crystal; space group; functional; result
Cs2PuF6; P-3m1; r2SCAN+U; "Pu–F nearest-neighbor distance 2.16 Å; Cs–F nearest-neighbor distance 3.06 Å"
BaCuSb3; Cmcm; r2SCAN+rVV10; "intensity reflection coefficient at 450 nm 52 %; intensity reflection coefficient at 550 nm 55 %; intensity reflection coefficient at 633 nm 57 %; intensity reflection coefficient at 650 nm 57 %"